Computed values

According to MVS, the (010) HfAuN surface (Pmmn, no. 59) (slab thickness = 10.1 Å) has a work function of 3.8 eV. At the HSE12 level, the (100) surface of CaAuIn (Pnma) (7.3 Å film) shows a work function of 2.8 eV. According to PBEsol, the (001) Ni4InSn6 surface (I-42m, no. 121) (slab thickness = 14.1 Å) has a work function of 4.5 eV. At the LDA level, the (010) surface of Ti3Se (Cmcm) (4.7 Å film) shows a work function of 4.0 eV.